DFT results

- YRh2Ge (No. 139): r²SCAN interband ε2 (3 eV) 17, interband ε2 (5 eV) 10
- YRuRh (No. 74): r²SCAN interband ε2 (0.5 eV) 74, interband ε2 (0.75 eV) 50, interband ε2 (1 eV) 43, interband ε2 (1.25 eV) 49, interband ε2 (1.5 eV) 45, interband ε2 (2 eV) 30
- ErCuGe (No. 186): r²SCAN interband ε2 (0.5 eV) 3.4, interband ε2 (0.75 eV) 13, interband ε2 (1 eV) 12, interband ε2 (1.25 eV) 12, interband ε2 (1.5 eV) 16, interband ε2 (2 eV) 42
- BaIrAs (No. 198): r²SCAN+rVV10 interband ε2 (0.5 eV) 20, interband ε2 (0.75 eV) 19, interband ε2 (1 eV) 20, interband ε2 (1.25 eV) 20, interband ε2 (1.5 eV) 16, interband ε2 (2 eV) 12